monoclinic HfO2, Si_Hf, charge -1, spin 1/2, about C1 symmetry, nucleus: O with 3 Hf at 2.07 to 2.15 Å, 2.66 Å from the atom with the most spin by PBEsol on HSE06 geometries → isotropic ¹⁷O hyperfine coupling a -24.0 MHz, axial ¹⁷O hyperfine coupling b (A∥ = a + 2b) -3.54 MHz, quadrupole coupling eQVzz/h of ¹⁷O 0.79 MHz, net spin on the atom (in its Voronoi cell) 0.040 electrons
alpha-quartz SiO2 (space group P3221), Pb on Si's site, charge +1, spin 1/2, about C1 symmetry, nucleus: O with 1 Si at 1.70 Å and 1 Pb at 2.21 Å, with the most spin by DD-PBE0 on HSE06 geometries (remark: HSE06, which gave the structure, may spread the hole too far) → isotropic ¹⁷O hyperfine coupling a -61.7 MHz, axial ¹⁷O hyperfine coupling b (A∥ = a + 2b) -135 MHz, quadrupole coupling eQVzz/h of ¹⁷O -14.4 MHz, net spin on the atom (in its Voronoi cell) 0.922 electrons
rutile TiO2, V_O–Al_Ti pair, charge 0, spin 1/2, about C1 symmetry, nucleus: O with 3 Ti at 1.87 to 2.01 Å, 2.01 Å from the atom with the most spin by DD-PBE0 on HSE06 geometries → isotropic ¹⁷O hyperfine coupling a 6.59 MHz, axial ¹⁷O hyperfine coupling b (A∥ = a + 2b) -3.62 MHz, quadrupole coupling eQVzz/h of ¹⁷O 1.06 MHz, net spin on the atom (in its Voronoi cell) 0.019 electrons
ZnO, Ag_Zn, charge 0, spin 1/2, about C3v symmetry, nucleus: O with 3 Zn at 2.00 Å and 1 Ag at 2.08 Å, 2.08 Å from the atom with the most spin by r2SCAN on HSE06 geometries (remark: in a test radical the isotropic part was over 25% off the all-electron value) → isotropic ¹⁷O hyperfine coupling a -63.3 MHz, axial ¹⁷O hyperfine coupling b (A∥ = a + 2b) -44.1 MHz
bixbyite In2O3 (space group Ia-3), Co on In's site, charge +1, spin 1/2, on the In site with 6 O at a mean 2.18 Å, about S6 symmetry, nucleus: O with 1 Co at 1.94 Å and 3 In at 2.22 to 2.27 Å, 1.94 Å from the atom with the most spin, mean of 6 alike by DD-PBE0 on HSE06 geometries → isotropic ¹⁷O hyperfine coupling a -1.91 MHz, axial ¹⁷O hyperfine coupling b (A∥ = a + 2b) 10.2 MHz, quadrupole coupling eQVzz/h of ¹⁷O -5.77 MHz, net spin on the atom (in its Voronoi cell) -0.049 electrons
alpha-Al2O3, V_Al–C_Al pair, charge +3, spin 5/2, about C1 symmetry, nucleus: O with 4 Al at 1.87 to 1.98 Å, 4.9 Å from the atom with the most spin, mean of 2 alike by HSE06 → isotropic ¹⁷O hyperfine coupling a -5.55 MHz, axial ¹⁷O hyperfine coupling b (A∥ = a + 2b) -4.95 MHz, quadrupole coupling eQVzz/h of ¹⁷O 3.21 MHz, field-gradient asymmetry η 0.67, net spin on the atom (in its Voronoi cell) 0.143 electrons, net s spin on the atom (in its PAW sphere) 0.004 electrons
ZrHfO4 (space group Pc, No. 7), V_O–Al_Hf pair, polar orthorhombic phase, Hf and Zr in alternate (001) planes, charge +2, spin 1/2, on the O site with 2 Hf and 2 Zr at a mean 2.19 Å, about C1 symmetry, nucleus: O with 2 Hf at 2.05 to 2.25 Å and 1 Zr at 2.10 Å, 2.62 Å from the atom with the most spin by HSE06 → isotropic ¹⁷O hyperfine coupling a -15.9 MHz, axial ¹⁷O hyperfine coupling b (A∥ = a + 2b) -11.3 MHz, quadrupole coupling eQVzz/h of ¹⁷O 1.67 MHz, field-gradient asymmetry η 0.60, net spin on the atom (in its Voronoi cell) 0.064 electrons, net s spin on the atom (in its PAW sphere) 0.002 electrons
ZnGaInO4 (space group P2/m, No. 10), Cr_Ga, Ga and Zn ordered in rows, charge +2, spin 1/2, about Cs symmetry, nucleus: O with 1 Cr at 1.80 Å and 3 In at 2.26 to 2.40 Å, 1.8 Å from the atom with the most spin by HSE06 → isotropic ¹⁷O hyperfine coupling a 0.12 MHz, axial ¹⁷O hyperfine coupling b (A∥ = a + 2b) -8.45 MHz, quadrupole coupling eQVzz/h of ¹⁷O -3.18 MHz, field-gradient asymmetry η 0.50, net spin on the atom (in its Voronoi cell) 0.019 electrons, net p spin on the atom (in its PAW sphere) 0.008 electrons
baddeleyite (ZrO2), Ti_Zr, charge +1, spin 1/2, about C1 symmetry, nucleus: O with 3 Zr at 2.05 to 2.14 Å, 2.74 Å from the atom with the most spin by PBEsol on HSE06 geometries (remark: a lower, rearranged state exists) → isotropic ¹⁷O hyperfine coupling a -2.03 MHz, axial ¹⁷O hyperfine coupling b (A∥ = a + 2b) -7.35 MHz, quadrupole coupling eQVzz/h of ¹⁷O -0.10 MHz, net spin on the atom (in its Voronoi cell) 0.046 electrons
beta-Ga2O3, As_O, charge +2, spin 1/2, on the O site with 3 Ga at a mean 1.91 Å, about C1 symmetry, nucleus: O with 1 As at 1.83 Å and 2 Ga at 1.93 to 2.13 Å, 1.83 Å from the atom with the most spin by PBEsol on HSE06 geometries (remark: this charge is never the stable one) → isotropic ¹⁷O hyperfine coupling a -3.52 MHz, axial ¹⁷O hyperfine coupling b (A∥ = a + 2b) -10.2 MHz, quadrupole coupling eQVzz/h of ¹⁷O -5.84 MHz, net spin on the atom (in its Voronoi cell) 0.057 electrons
Si2N2O (space group Cmc21), O on N's site, charge -2, spin 1/2, about C1 symmetry, nucleus: O with 3 Si at 1.75 to 1.88 Å, part of the defect, 1.78 Å from the atom with the most spin by PBEsol on HSE06 geometries (remark: this charge is never the stable one) → isotropic ¹⁷O hyperfine coupling a -0.14 MHz, axial ¹⁷O hyperfine coupling b (A∥ = a + 2b) -9.46 MHz, quadrupole coupling eQVzz/h of ¹⁷O -2.01 MHz, net spin on the atom (in its Voronoi cell) 0.058 electrons
rutile GeO2, V_Ge, charge -3, spin 1/2, about C1 symmetry, nucleus: O with 3 Ge at 1.87 to 1.91 Å, 2.65 Å from the atom with the most spin by r2SCAN on HSE06 geometries (remark: in a test radical the isotropic part was over 25% off the all-electron value) → isotropic ¹⁷O hyperfine coupling a -3.74 MHz, axial ¹⁷O hyperfine coupling b (A∥ = a + 2b) -4.75 MHz